Computed values

amorphous SiO2 with 4.1 OH per nm², reaction OH* + FC6H4NH2 → C6H5FN* + H2O, 1.45 nm² cell
functional: r²SCAN+rVV10
remark: one patch of a glass that a learned potential made; the slab has a lower form
d_TS(H–O) of the bond formed in the reaction: 1.25 angstrom
d_TS(Si–N) of the bond formed in the reaction: 1.82 angstrom
N–H separation at the saddle point for the bond that breaks: 1.27 angstrom
Si–O separation at the saddle point for the bond that breaks: 2.12 angstrom
TS imaginary frequency (lower bound): 1104 1/cm
ZPE(TS) − ZPE(separated reactants): -0.05 eV